Computed values

[DFT (r2SCAN)] BaCu2GeSe4 (I222), -0.75% biaxial strain in the (001) plane: longest distance from Ge to its first shell of neighbours = 2.376 Å, strain normal to the (001) plane = 0.668 %
[r²SCAN+rVV10] triclinic ordered Sn₀.₂₅Ge₀.₇₅O (P1), (001)-plane biaxial strain: +0.75%: longest distance from Ge to its first shell of neighbours = 1.954 Å, strain normal to the (001) plane = -0.449 %
[DFT (r2SCAN)] SnGe2Si5 (Pmm2), -2.4% biaxial strain in the (100) plane: longest distance from Ge to its first shell of neighbours = 2.402 Å, strain normal to the (100) plane = 1.306 %
[DFT (r2SCAN)] monoclinic ordered LiSn₀.₅Ge₀.₅Se₁.₅S₀.₅ (Cm), (100)-plane biaxial strain: +1.6%: longest distance from Ge to its first shell of neighbours = 2.378 Å, strain normal to the (100) plane = -1.498 %
[DFT (r2SCAN)] orthorhombic PbCdGeO₄ (Pmc2₁), (100)-plane biaxial strain: +0.8%: longest distance from Ge to its first shell of neighbours = 2.012 Å, strain normal to the (100) plane = -0.512 %